First-principles data

- pristine (0001) facet of α-phase Al2O3, O atom (bonded to C and Ti, and to Al of the surface; one of 3 alike) of intact adsorbed Ti(OiPr)4, at a coverage of 0.73/nm²: r²SCAN ΔSCF on r²SCAN+rVV10 geometries (remark: not checked against measurements) core-level O 1s binding-energy shift (relative to O bonded to C and Ti in gaseous Ti(OiPr)4) 0.57 eV, initial-state part of the O 1s shift (relative to O bonded to C and Ti in gaseous Ti(OiPr)4) 1.25 eV, final-state (screening) part of the O 1s shift (relative to O bonded to C and Ti in gaseous Ti(OiPr)4) -0.68 eV
- gas-phase abstraction from Al(CH3)3 by atomic hydrogen to form Al(CH2)(CH3)2 and H2: CCSD(T)//ωB97X-D3(BJ) molar reaction enthalpy Δ_rH at T = 298 K -26.9 kJ/mol
- *CH3CH(CH3)NC(CH3)N → *CH3C(CH3)NC(CH3)N + *H on the Co/Si-terminated CoSi(100) facet: optB88-vdW//rev-vdW-DF2 (remark: not checked against measurements) ΔE of reaction with adsorbates at infinite separation 0.48 eV
- amorphous mixed oxide of indium, gallium and zinc in the atomic proportions 1:2:1, Zn atom (bonded to 5 O; 3.97 Å from the defect) at interstitial H (charge -1; as a hydroxyl; nearest metals Ga at 2.5 Å, Ga at 2.6 Å, Ga at 2.6 Å, Ga at 2.6 Å and In at 2.6 Å): HSE06 on r²SCAN geometries (remark: such values missed their lab check; a learned potential made the glass; metals trap two of the electrons, and in HSE06 such forms are almost never as stable as charge +1) C_Q (e²qQ/h) of ⁶⁷Zn 21.7 MHz
- hydrogen abstraction from CH3OH* by acac*, yielding CH3O* and Hacac*, on Co(0001), Hacac: acetylacetone (enol), acac: acetylacetonate: r²SCAN+rVV10//rev-vdW-DF2 (remark: the same calculation in rev-vdW-DF2 missed its lab check) activation barrier from reactants adsorbed at infinite separation 0.48 eV
- gas-phase dissociative ionization e⁻ + AsMe2Ph → AsMePh⁺ + CH3 + 2 e⁻: ωB97M-V//ωB97X-D3(BJ) (remark: not checked against measurements) reaction threshold energy from thermochemistry at 0 K 9.86 eV
- HN(CH3)2* → CH3NHCH2* + H* on Ir(111): optB88-vdW//rev-vdW-DF2 (remark: not checked against measurements) ΔE of reaction with adsorbates at infinite separation -0.20 eV
- amorphous mixed oxide of indium, gallium and zinc in the atomic proportions 3:1:2, In atom (bonded to 6 O; 3.55 Å from the defect) at an O vacancy holding one H (charge +1; as H on metal; the missing O was bonded to 3 In and 1 Zn; nearest metals Zn at 1.7 Å, In at 2.2 Å, In at 2.5 Å, In at 2.6 Å and In at 3.4 Å): DFT (r2SCAN) (remark: not checked against measurements; a learned potential made the glass; includes a lasting rearrangement of the glass; without the cell's charged background, about 0.2 eV higher per unit of positive charge; with the core hole its sign may differ) In 1s binding energy shift in the initial-state approximation, relative to the In mean in the pristine film 0.18 eV, initial-state chemical shift of the In 1s XPS binding energy from the same atom's defect-free value 0.03 eV